DFT results

Formula & Symmetry & Functional & Result \\
\hline
SrLaMnWO$_{6}$ & I$\bar{4}$ & r²SCAN+U & V$_{zz}$ at the W nucleus 3.11 ×10²¹ V/m²; η of the EFG at W 0.00 \\
CeS$_{4}$Cl$_{4}$ & P$\bar{1}$ & r²SCAN+rVV10 & ΔH$_{f}$ -1.18 eV/atom \\
Cu$_{2}$HgO$_{4}$ & I4$_{1}$/a & DFT (r2SCAN) & V$_{zz}$ at the Cu nucleus -10.4 ×10²¹ V/m²; η of the EFG at Cu 0.25; Cu NQCC (absolute value) 55.4 MHz; frequency of the uppermost Cu NQR line 28.0 MHz; V$_{zz}$ at the O nucleus -10.6 ×10²¹ V/m²; η of the EFG at O 0.44 \\
CaBeSbH & P3m1 & DFT (r2SCAN) & ΔH$_{f}$ -0.67 eV/atom \\
LiIn$_{2}$PuI$_{6}$ & R3 & r²SCAN+U & ΔH$_{f}$ -1.06 eV/atom \\
BaNiAuSn2 & P4/nmm & DFT (r2SCAN) & V$_{zz}$ at the Ba nucleus 1.50 ×10²¹ V/m²; η of the EFG at Ba 0.00; Ba NQCC (absolute value) 8.55 MHz; frequency of the uppermost Ba NQR line 4.27 MHz; V$_{zz}$ at the Ni nucleus -2.08 ×10²¹ V/m²; η of the EFG at Ni 0.00 \\
Ba4Mg3Ag & P4/mmm & DFT (r2SCAN) & ΔH$_{f}$ -0.09 eV/atom \\
Sc$_{5}$IrAu$_{4}$ & P4/mmm & DFT (r2SCAN) & K$_{0}$ 126 GPa \\